First-principles data

crystal; space group; case; functional; remark; theoretical bandgap [eV]
cesium hexafluoroosmate(V); R-3; uniaxial strain ε = +1.5% along [1-100]; hybrid DFT (HSE06); -; 3.71
Ag2HgSnSe3S; Cm; -; DFT (r2SCAN); doubtful: the gap is so narrow that the bands may be crossed or inverted; 0.04